rhombohedral perovskite LaCuO3 by r2SCAN -> maximum magnetic moment on an individual atom 0.71 μB, saturation magnetization 0.00 T, magnetic energy difference ΔE = E_other − E_FM (lowest-energy other order) -90 meV per magnetic atom
Pm3Ac2As2S2 [No. 164] by r2SCAN+rVV10 (remark: 4f moments left out; the magnetic order is undecided) -> maximum magnetic moment on an individual atom 0.19 μB, saturation magnetization 0.08 T, spin polarization ratio at the Fermi energy (absolute value) 24 %, magnetic energy difference ΔE = E_other − E_FM (lowest-energy other order) -1 meV per magnetic atom
NiRuOF7 [No. 12] by r2SCAN+U -> maximum magnetic moment on an individual atom 1.69 μB, saturation magnetization 0.00 T, magnetic energy difference ΔE = E_other − E_FM (lowest-energy other order) -16 meV per magnetic atom
MnOF2 [No. 9] by r2SCAN -> maximum magnetic moment on an individual atom 2.16 μB, saturation magnetization 0.00 T, magnetic energy difference ΔE = E_other − E_FM (lowest-energy other order) -62 meV per magnetic atom
Sc6Tl2B [No. 164] by r2SCAN -> maximum magnetic moment on an individual atom 0.07 μB, saturation magnetization 0.05 T, spin polarization ratio at the Fermi energy (absolute value) 74 %, magnetic energy difference ΔE = E_other − E_FM (lowest-energy other order) 10 meV per magnetic atom
MnWCl5 [P2] by r2SCAN+U -> maximum magnetic moment on an individual atom 4.39 μB, saturation magnetization 0.00 T
Co2Ni7H [No. 162] by r2SCAN -> maximum magnetic moment on an individual atom 2.00 μB, saturation magnetization 1.01 T, spin polarization ratio at the Fermi energy (absolute value) 71 %, magnetic energy difference ΔE = E_other − E_FM (lowest-energy other order) 24.6 meV per magnetic atom
Mn3SiC [R-3m] by r2SCAN -> maximum magnetic moment on an individual atom 2.78 μB, saturation magnetization 0.00 T, spin polarization ratio at the Fermi energy (absolute value) 0.0 %, magnetic energy difference ΔE = E_other − E_FM (lowest-energy other order) -117 meV per magnetic atom
CeEuAl2O6 [No. 225] by PBE -> maximum magnetic moment on an individual atom 6.36 μB, saturation magnetization 0.76 T, spin polarization ratio at the Fermi energy (absolute value) 100 %, magnetic energy difference ΔE = E_other − E_FM (lowest-energy other order) 24 meV per magnetic atom
Sr2FeRuO6 [No. 87] by r2SCAN -> maximum magnetic moment on an individual atom 3.77 μB, saturation magnetization 0.00 T, magnetic energy difference ΔE = E_other − E_FM (lowest-energy other order) -90 meV per magnetic atom
Ni9Ga [No. 38] by PBE -> maximum magnetic moment on an individual atom 0.62 μB, saturation magnetization 0.44 T, spin polarization ratio at the Fermi energy (absolute value) 77 %, magnetic energy difference ΔE = E_other − E_FM (lowest-energy other order) 25 meV per magnetic atom
CuFeGe2N4 [No. 7] by HSE06 -> maximum magnetic moment on an individual atom 3.75 μB, saturation magnetization 0.00 T, magnetic energy difference ΔE = E_other − E_FM (lowest-energy other order) -4 meV per magnetic atom
GdNiAs [No. 194] by PBE -> maximum magnetic moment on an individual atom 6.97 μB, saturation magnetization 1.46 T, spin polarization ratio at the Fermi energy (absolute value) 49 %, magnetic energy difference ΔE = E_other − E_FM (lowest-energy other order) 7 meV per magnetic atom
Cs3CuCoO5 [No. 1] by r2SCAN -> maximum magnetic moment on an individual atom 2.76 μB, saturation magnetization 0.00 T, magnetic energy difference ΔE = E_other − E_FM (lowest-energy other order) -318 meV per magnetic atom
Ra11VO13 [P4/mmm] by r2SCAN+U -> maximum magnetic moment on an individual atom 0.79 μB, saturation magnetization 0.00 T, magnetic energy difference ΔE = E_other − E_FM (lowest-energy other order) -48 meV per magnetic atom
AgTi2VSe6 [No. 149] by r2SCAN+rVV10 (remark: the magnetic order is undecided) -> maximum magnetic moment on an individual atom 1.75 μB, saturation magnetization 0.00 T, spin polarization ratio at the Fermi energy (absolute value) 0.0 %, magnetic energy difference ΔE = E_other − E_FM (lowest-energy other order) -2 meV per magnetic atom